Crystal	System	Functional	Remark	Result
fluorinated bixbyite In2O3(111), with 3.4 bridging F per nm²	recoil ejection of F from the surface, kick 25° from the outward normal at a random open azimuth to the F atom, which has 2 F-In bonds to the surface and is outermost, 1.78 nm² cell at 0 K, one trajectory after a recoil of 6.572 eV	r2SCAN molecular dynamics	-	PE gain (t = 7.82 fs) 0.64 eV; PE gain (t = 15.06 fs) 1.66 eV; PE gain (t = 24.56 fs) 2.74 eV; PE gain (t = 35.47 fs) 3.50 eV; PE gain (t = 49.54 fs) 3.93 eV; PE gain (t = 64.84 fs) 4.08 eV
baddeleyite-type HfO2	S on the O site complexed with Sc on the Hf site (S_O–Sc_Hf), charge 0, spin 1/2, on the O site with 3 Hf at a mean 2.08 Å, about C1 symmetry, nucleus: Hf with 6 O at 2.04 to 2.21 Å and 1 S at 2.85 Å, 2.85 Å from the atom with the most spin	r2SCAN on HSE06 geometries	this charge is never the stable one; the isotropic part lacks core polarization	¹⁷⁷Hf Fermi contact hyperfine interaction 6.71 MHz; axial part (A∥ − A_iso)/2 of the ¹⁷⁷Hf hyperfine tensor 2.79 MHz
reaction [Ce(C6H6O7)(H2O)5]²⁺ ⇌ [Ce(C6H5O7)(H2O)5]⁺ + H⁺ in aqueous solution	ligand, in any protonation state: citrate	r2SCAN-D4/SMD//B3LYP-D4 with no outer waters and a literature proton hydration energy	the same calculation in ωB97M-V/SMD missed its lab check; the method's mean absolute error on like measurements is 4.0 log units	acid dissociation exponent at 25 °C -1.2
H-terminated 4H-SiC(0001) (one H per top Si) with 12.2 H per nm² replaced by Cl	0.98 nm² supercell	HSE06//r2SCAN+rVV10	a rebuilt layer, which a real surface needn't reach; on the hexagonally stacked one of this polytype's two terraces; r2SCAN+rVV10 missed its lab check on level shifts	shift of the vacuum level from the unmodified surface, relative to the potential deep in the slab 0.76 eV